When the Σ31 (7-32)[11-2] symmetric tilt grain boundary in fcc Ir is calculated with r²SCAN + Landauer transport (remark: this method missed its lab check; may not be converged), the RA is 0.501 fΩ m², the average electron reflection coefficient is 50.4 % and the area-normalised Landauer conductance, G/A is 1.007 ×10¹⁵ S/m².